First-principles data

Al2ScRhS6 [R-3]; PBEsol+DMFT; long-time d-shell moment in the paramagnet (maximum over sites): 0.036 μB; largest equal-time local magnetic moment of any d shell: 1.150 μB
NbTa4CN4 [P3m1]; PBEsol+DMFT; long-time d-shell moment in the paramagnet (maximum over sites): 0.070 μB; largest equal-time local magnetic moment of any d shell: 1.621 μB; quasiparticle mass enhancement: 1.029
PtMnF6 [R-3], [11-20] axis strained uniaxially by +1%; PBEsol+DMFT; long-time d-shell moment in the paramagnet (maximum over sites): 4.881 μB; largest equal-time local magnetic moment of any d shell: 4.893 μB
Cu2Ni [I4/mmm], [110] axis strained uniaxially by -2.4%; PBEsol+DMFT; long-time d-shell moment in the paramagnet (maximum over sites): 0.215 μB; largest equal-time local magnetic moment of any d shell: 0.987 μB; quasiparticle mass enhancement: 1.660
Fe4GaZn [P-1]; PBEsol+DMFT; long-time d-shell moment in the paramagnet (maximum over sites): 1.907 μB; largest equal-time local magnetic moment of any d shell: 2.376 μB
AlRuNb [Cmcm]; PBEsol+DMFT; long-time d-shell moment in the paramagnet (maximum over sites): 0.073 μB; largest equal-time local magnetic moment of any d shell: 1.711 μB; quasiparticle mass enhancement: 1.109
Pt3Pd2NiSb6 [R-3]; PBEsol+DMFT; long-time d-shell moment in the paramagnet (maximum over sites): 0.107 μB; largest equal-time local magnetic moment of any d shell: 0.973 μB; quasiparticle mass enhancement: 1.087
Ga2NiRuCa [I-4m2]; PBEsol+DMFT; long-time d-shell moment in the paramagnet (maximum over sites): 0.073 μB; largest equal-time local magnetic moment of any d shell: 1.440 μB; quasiparticle mass enhancement: 1.126
delafossite CoPdO2, biaxially strained by -1.2% in the (0001) plane; PBEsol+DMFT; long-time d-shell moment in the paramagnet (maximum over sites): 0.075 μB; largest equal-time local magnetic moment of any d shell: 1.028 μB; quasiparticle mass enhancement: 1.227
BiTiS2 [P-6m2], +5.4% shear deformation between [11-20] and [0001]; PBEsol+DMFT; long-time d-shell moment in the paramagnet (maximum over sites): 0.385 μB; largest equal-time local magnetic moment of any d shell: 1.558 μB; quasiparticle mass enhancement: 1.316
ordered CuSn0.5Si0.5O3 [Pmm2], +0.75% shear deformation between [100] and [010]; PBEsol+DMFT (remark: not the ground state); long-time d-shell moment in the paramagnet (maximum over sites): 0.859 μB; largest equal-time local magnetic moment of any d shell: 0.941 μB
NiSn2F6 [P-3]; PBEsol+DMFT; long-time d-shell moment in the paramagnet (maximum over sites): 1.936 μB; largest equal-time local magnetic moment of any d shell: 1.953 μB
Ni2MgCa2 [Immm]; PBEsol+DMFT; long-time d-shell moment in the paramagnet (maximum over sites): 0.032 μB; largest equal-time local magnetic moment of any d shell: 0.869 μB; quasiparticle mass enhancement: 1.154
Al2Ni [Fm-3m]; PBEsol+DMFT; long-time d-shell moment in the paramagnet (maximum over sites): 0.015 μB; largest equal-time local magnetic moment of any d shell: 0.924 μB; quasiparticle mass enhancement: 1.059
Nb2Zr2CO3 [Cmmm]; PBEsol+DMFT; long-time d-shell moment in the paramagnet (maximum over sites): 0.091 μB; largest equal-time local magnetic moment of any d shell: 1.589 μB; quasiparticle mass enhancement: 1.087
Pt2Cu5Fe [I4/mmm]; PBEsol+DMFT (remark: not the ground state); long-time d-shell moment in the paramagnet (maximum over sites): 2.722 μB; largest equal-time local magnetic moment of any d shell: 2.857 μB
NbW3 [Ama2]; PBEsol+DMFT; long-time d-shell moment in the paramagnet (maximum over sites): 0.076 μB; largest equal-time local magnetic moment of any d shell: 1.703 μB; quasiparticle mass enhancement: 1.020
VTa5 [P4/mmm]; PBEsol+DMFT; long-time d-shell moment in the paramagnet (maximum over sites): 0.583 μB; largest equal-time local magnetic moment of any d shell: 1.935 μB; quasiparticle mass enhancement: 1.151
W2MoTa [Fm-3m]; PBEsol+DMFT; long-time d-shell moment in the paramagnet (maximum over sites): 0.044 μB; largest equal-time local magnetic moment of any d shell: 1.730 μB; quasiparticle mass enhancement: 1.022
PdCaO3 [R-3]; PBEsol+DMFT; long-time d-shell moment in the paramagnet (maximum over sites): 0.000 μB; largest equal-time local magnetic moment of any d shell: 1.110 μB
HfCo2Si2 [I4/mmm], biaxially strained by -0.75% in the (100) plane; PBEsol+DMFT; long-time d-shell moment in the paramagnet (maximum over sites): 0.131 μB; largest equal-time local magnetic moment of any d shell: 1.344 μB; quasiparticle mass enhancement: 1.242
GaZn3Mn4Ge4 [Amm2]; PBEsol+DMFT; long-time d-shell moment in the paramagnet (maximum over sites): 2.398 μB; largest equal-time local magnetic moment of any d shell: 2.864 μB
Ti3Au [Cmcm]; PBEsol+DMFT; long-time d-shell moment in the paramagnet (maximum over sites): 0.194 μB; largest equal-time local magnetic moment of any d shell: 1.692 μB; quasiparticle mass enhancement: 1.213
Mo2Ti [Fd-3m]; PBEsol+DMFT; long-time d-shell moment in the paramagnet (maximum over sites): 0.067 μB; largest equal-time local magnetic moment of any d shell: 1.760 μB; quasiparticle mass enhancement: 1.131